InZrSbO$_{6}$ (space group P2$_{1}$/c) by r²SCAN+rVV10 -> net magnetic moment μ 0.00 μB/atom
D022 Mn$_{3}$Ge by DFT-r2SCAN -> largest local moment 3.60 Bohr magnetons, magnetization 0.27 T, Fermi-level spin polarization magnitude 57 %, energy gain of the FM state over the most stable alternative spin configuration -153 meV per magnetic atom [experiment: ordered moment 1.7 μB (D0_22, for Mn, 298 K, composition Mn3.4Ge, site II, alternative solution), saturation magnetisation 0.09 T (D0_22, 298 K)]
TiSiOF$_{6}$ (space group R3c) by r²SCAN+rVV10 -> calculated density 2.68 g/cm3, energy relative to competing phases 33 meV/atom, E$_{coh}$ per atom 5.45 eV atom⁻¹
MgFe$_{9}$Ga$_{2}$ (space group P$\bar{3}$m1) by DFT-r2SCAN -> formation enthalpy -0.01 eV atom⁻¹
LaPtNbO$_{6}$ (space group P2$_{1}$/c) by DFT-r2SCAN -> calculated density 7.50 g/cm3, E$_{coh}$ per atom 6.12 eV atom⁻¹
CsAgCuF$_{5}$ (space group C2/c) by r²SCAN+U+rVV10 -> net magnetic moment μ 0.00 μB/atom
Ni$_{2}$CuC$_{2}$ (space group R$\bar{3}$m) by DFT-r2SCAN -> net magnetic moment μ 0.00 μB/atom
Fe$_{4}$Pd$_{3}$Pt$_{9}$ (space group R3m) by DFT-r2SCAN -> K$_{0}$ 233 GPa
Ba$_{3}$NbBi$_{3}$O (space group Pnma) by r²SCANh -> calculated direct gap E$_{g}$^dir 1.31 eV, calculated density 6.22 g/cm3, energy relative to competing phases 54 meV/atom
TlAuSe (space group Cmcm) by DFT-r2SCAN -> net magnetic moment μ 0.00 μB/atom
Ba$_{3}$Cu$_{2}$O$_{5}$ (space group P222$_{1}$) by DFT-r2SCAN -> largest local moment 0.58 Bohr magnetons, magnetization 0.00 T, energy gain of the FM state over the most stable alternative spin configuration -2 meV per magnetic atom
TiNb$_{2}$O$_{5}$ (space group P1) by r²SCAN+U -> calculated density 5.47 g/cm3, energy relative to competing phases 35 meV/atom